Calculated properties

compound, space group, system, method, remark, result
bixbyite In2O3, -, "Mo_In–O_i center, charge +1, on the In site with 6 O at 2.13 to 2.23 Å, atom: Mo with 7 O at 1.80 to 2.41 Å, part of the defect", HSE06 ΔSCF on r²SCAN geometries, "such values missed their lab check, which had only other elements", core-level Mo 3d binding-energy shift (relative to Mo on In's site at charge +3) -0.89 eV
NO adsorbed on (111)-oriented iridium after prior adsorption of 1.9 C₅H₅ groups per nm², -, 1.61 nm² surface supercell, r²SCAN+rVV10//rev-vdW-DF2, the same calculation in rev-vdW-DF2 missed its lab check on clean surfaces; the layer has a lower arrangement that the search missed, adsorption energy (negative if bound) -2.32 eV
second transition state in the aqueous cleavage of the Si-C bond of SiF3-CH2CH2SiH3 (a cluster model of SiC or SiCO) by OH⁻, -, "3 further explicit waters, etchant at 1 mol/L, associative path; at this point: Si-O forms, Si-C breaks and H transfer", ωB97M-V/SMD//B3LYP-D4, -, Si-C Wiberg bond order (bond to the leaving group) 0.34; intrinsic atomic orbital charge on the central Si 1.93 e; intrinsic atomic orbital charge on the leaving C -0.70 e; Si-O Wiberg bond order (forming bond) 0.41
2H-AlN, -, "S_N–Zr_Al center, charge +1, spin 1/2, about Cs symmetry, nucleus: S with 3 Al at 2.20 Å and 1 Zr at 2.44 Å, part of the defect, 2.44 Å from the atom with the most spin", DD-PBE0 on HSE06 geometries, the isotropic part lacks core polarization, isotropic ³³S hyperfine coupling a -10.5 MHz; axial ³³S hyperfine coupling b (A∥ = a + 2b) -0.83 MHz
Ta diffusion along the Ru(0001)/Ti-terminated TiN(111) coincidence interface, -, "16:13 coincidence cell, rotation angle 13.9°, TiN strained by 0.3% and 0.3%", r2SCAN meta-GGA, this method missed its lab check; an idealized interface, "activation energy including any defect formation (along [2-1-10]) 4.22 eV; activation energy including any defect formation (along [01-10]) 4.22 eV; activation energy in the easiest direction minus the bulk's -0.88 eV; activation energy in the easiest direction minus the bulk's, plus the segregation energy -1.06 eV"
α-Al2O3, -, "Ca_Al–Cl_O center, charge +2, spin 1, about C1 symmetry, nucleus: Ca with 7 O at 2.09 to 2.84 Å and 1 Cl at 2.50 Å, part of the defect, 4.04 Å from the atom with the most spin", DD-PBE0 on HSE06 geometries, -, quadrupole coupling eQVzz/h of ⁴³Ca -3.93 MHz; net spin on the atom (in its Voronoi cell) 0.029 electrons
"SiH3N(CH3)2* → SiH2N(CH3)2* + H* on I-precovered, Si-terminated TaSi2(10-12) (6.5 I/nm²)", -, 1.53 nm² surface supercell, r²SCAN+rVV10//rev-vdW-DF2, the same calculation in rev-vdW-DF2 missed its lab check on clean surfaces' barriers; the surface itself rearranges; the search may have missed a lower arrangement of the layer, energy of the transition state relative to the gas-phase reactant 1.47 eV
monoclinic HfO2, #14, "La_Hf–Sn_Hf center, charge -1, atom: O with 1 Sn at 1.97 Å, 1 Hf at 2.06 Å and 1 La at 2.26 Å, 2.0 Å from the defect", r²SCAN ΔSCF, such values missed their lab check, core-level O 1s binding-energy shift (relative to the same site in the perfect crystal) -0.36 eV; core-level O 1s binding-energy shift (relative to the mean over O's sites in the perfect crystal) -0.60 eV; initial-state part of the O 1s shift (relative to the same site in the perfect crystal) -0.33 eV; final-state (screening) part of the O 1s shift (relative to the same site in the perfect crystal) -0.03 eV
θ-TaN(0001) terminated by a full layer of NH at the sites of the next N layer, -, "reaction N-H* + MoO2Cl2 → N-MoO2Cl* + HCl (first ligand exchange), surface cell area 0.89 nm²", r²SCAN+rVV10, not checked against measurements; a structure isn't fully relaxed; its electronic state is in doubt, "adsorption energy before reaction (negative if bound) -0.98 eV; reaction energy (from the separated reactants to the adsorbed products, before desorption) -1.62 eV; desorption energy of the gaseous product 0.53 eV"
amorphous In-Ga-Zn oxide (In:Ga:Zn = 3:2:1), -, "In atom (neighbours O at 2.13, 2.17, 2.17 and 2.22 Å; H at 1.79 Å; nearest metal In at 3.25 Å; 1.79 Å from the defect) at an O vacancy holding one H (charge -1; as H on metal; the missing O was bonded to 2 In, 1 Ga and 1 Zn; nearest metals Ga at 2.1 Å, In at 2.1 Å, Zn at 2.5 Å, In at 2.5 Å and In at 3.6 Å)", HSE06 ΔSCF on r²SCAN geometries, "not checked against measurements; a learned potential made the glass; metals trap two of the electrons, and in HSE06 such forms are almost never as stable as charge +1; includes a lasting rearrangement of the glass; without the cell's charged background, about 0.2 eV higher per unit of positive charge", core-level In 3d binding-energy shift (relative to its element's mean in the defect-free film) -0.30 eV
zinc-blende AlAs, -, "O_As–Si_Al center, charge 0, atom: Si with 3 As at 2.44 Å, part of the defect", r²SCAN ΔSCF, such values missed their lab check; one k-point can split like atoms by about 0.3 eV; the frozen core may make Si's shifts 10 to 20% too large, core-level Si 2p binding-energy shift (relative to Si on Al's site at charge +1) -1.66 eV; initial-state part of the Si 2p shift (relative to Si on Al's site at charge +1) -1.70 eV; final-state (screening) part of the Si 2p shift (relative to Si on Al's site at charge +1) 0.04 eV
Ca2Pt2Cd, Immm, -, LAK, not checked against measurements, ballistic conductance per area (across the (111) plane) 0.552 ×10¹⁵ S/m²; ballistic conductance per area (mean over all planes) 0.510 ×10¹⁵ S/m²
near-interface Ga dangling bond with three N back-bonds at Si3N4 on both polar faces of GaN, -, "0.6 Å into the GaN from interface 1, the Ga face, (0001), of GaN against Si3N4, total charge 0, reaction: Ga-H + HF → Ga-F + H2", HISS, one path at one site in one model; not checked against measurements, reaction energy from separated reactants to separated products -0.93 eV
the reaction cyclo[C(CHCH3)CHCHCHCH]* → cyclo[C(CHCH2)CHCHCHCH]* + H* on Ni/Si-terminated NiSi(010) (axes b < a < c), -, -, harmonic transition-state theory on optB88-vdW//rev-vdW-DF2, the same calculation in rev-vdW-DF2 missed its lab check on barriers, "log10 of the forward rate constant in s⁻¹ (200 °C) -1.2; log10 of the forward rate constant in s⁻¹ (300 °C) 1.2; log10 of the forward rate constant in s⁻¹ (400 °C) 2.9; log10 of the backward rate constant in s⁻¹ (300 °C, per site at unit coverages) 0.6; log10 of the reaction probability per collision from the gas (300 °C) 0.0"
pristine Pt(111), -, "N atom (in C6H18N3Si; bonded to 2 C and Si) of reacted SiH(NMe2)3 (split into C6H18N3Si (on Pt) and H (on Pt)), areal coverage of 0.94 per square nanometer", r²SCAN ΔSCF on r²SCAN+rVV10 geometries, "its lab check passed, but had no case like this; other products may be lower; the hole is probably overscreened in this small cell", "core-level N 1s binding energy (from the Fermi level, calibrated to one measured line) 398.40 eV"
SiH3Cl on Co/Si-terminated CoSi(100) with 3.4 preadsorbed CH2CHCH2 per nm², -, 1.17 nm² surface supercell, RPBE//rev-vdW-DF2, "the same calculation in rev-vdW-DF2 missed its lab check on clean surfaces; the layer rearranges into a higher form than its reference, and a lower one may exist; it may split as it lands", adsorption energy (negative if bound) 0.52 eV; change in adsorption energy from the clean surface (positive if weaker) 1.25 eV
amorphous Ga-Zn oxide (Ga:Zn = 2:1), -, "O atom (neighbours Ga at 1.83 Å (which has 3 O), Zn at 1.90 Å (3 O), Zn at 1.92 Å (4 O); 2.26 Å from the defect) at an O vacancy holding one H (charge 0; as H on metal; the missing O was bonded to 2 Ga and 1 Zn; nearest metals Ga at 1.7 Å, Ga at 1.9 Å, Zn at 2.0 Å, Zn at 3.1 Å and Ga at 3.3 Å)", LAK on r²SCAN geometries, not checked against measurements; a learned potential made the glass; it may ionize in a larger cell; this form is never the stable one in HSE06, isotropic ¹⁷O hyperfine coupling -32.4 MHz; principal ¹⁷O hyperfine value (smallest in size) -23.8 MHz; principal ¹⁷O hyperfine value (middle in size) -24.1 MHz; principal ¹⁷O hyperfine value (largest in size) -49.4 MHz
diamond cubic Si, -, "Sn_Si–Cu_i center, charge 0, spin 1/2, about C2v symmetry, nucleus: Sn with 4 Si at 2.53 to 2.59 Å and 1 Cu at 2.77 Å, part of the defect, 2.77 Å from the atom with the most spin", DD-PBE0 on HSE06 geometries, probably depends on the cell's size, net spin on the atom (in its Voronoi cell) 0.008 electrons
bixbyite Sc2O3, -, "N_O defect, N↑ − N↓ equivalent to 1 μB at q = +4 and 2 μB at q = +3, higher-lying local minimum at q = +3", HISS, it has rearranged away from the named sites; one charge is never the lowest (negative U); a lower electronic state was found; such values missed their lab check, vertical emission energy if radiative (electron capture at charge +4) 1.46 eV; vertical photoionization energy (electron release from charge +3) 3.95 eV; vertical emission energy if radiative (hole capture at charge +3) 2.70 eV; vertical photoionization energy (hole release from charge +4) 5.19 eV
amorphous phase of TiSi2O6, -, "one NH3 molecule, static structure, most stable location in one simulation box, center-to-nearest-atom distance in undisturbed glass: 2.16 Å, shortest contact: N···Ti 2.27 Å", r²SCAN+rVV10, a learned potential made the glass; bonds of the glass change, harmonic wavenumber of the guest with the glass held still (7th highest mode) 600 cm-1; harmonic wavenumber of the guest with the glass held still (8th highest mode) 520 cm-1; harmonic wavenumber of the guest with the glass held still (9th highest mode) 330 cm-1; harmonic wavenumber of the guest with the glass held still (10th highest mode) 220 cm-1; harmonic wavenumber of the guest with the glass held still (11th highest mode) 170 cm-1; harmonic wavenumber of the guest with the glass held still (12th highest mode) 130 cm-1
zircon (ZrSiO4), -, Ru_i defect, G₀W₀@r²SCAN + r²SCAN relaxation energies, a lower state may be missing; less sure for a partly filled d or f shell; a charge may not be stable; the host's gap may be too narrow; not converged with the cell's size; not checked against measurements, transition level above valence band (+2/+1) 4.27 eV; transition level above valence band (+1/0) 4.42 eV
abstraction SiCl(CH3)3(g) + OH(g) → SiCl(CH2)(CH3)2(g) + H2O(g), -, -, ωB97M-V//ωB97X-D3(BJ), this method missed its lab check on activation energies, "activation enthalpy at 298 K (from separated reactants, doublet path) 0.1 kJ/mol"
pristine Co(0001), -, "surface Co atom (bonded to 9 Co, and to Cl of the adsorbate; 0.1 Å above the adsorbate-free surface's top heavy atom; one of 9 alike) beside reacted PCl3 (split into P (on Co) and 3 × Cl (on Co)), areal coverage of 1.19 per square nanometer", r²SCAN+rVV10, other products may be lower, shortest bond length Co-Co 2.42 Å; longest bond length Co-Co 2.50 Å; bond length Co-Cl (to the adsorbate) 2.32 Å
Ta4N5, #87, W_i defect, optB86b-vdW on r²SCAN geometries, not checked against measurements, solution energy (against bulk W) 2.44 eV